triclinic PtY2P2S in P-1 was studied in r2SCAN+rVV10, where its formation enthalpy equals -1.6 eV per atom. Within DFT (r2SCAN), tetragonal AgNbLa2 in P4/nmm is found to have a formation enthalpy of 0.0 eV per atom. Within DFT (r2SCAN), monoclinic TiCuSe2 in Cm is found to have a formation enthalpy of -0.9 eV per atom. Within r2SCAN+U, Mn2VO4 in Cm is found to have a formation enthalpy of -2.2 eV per atom.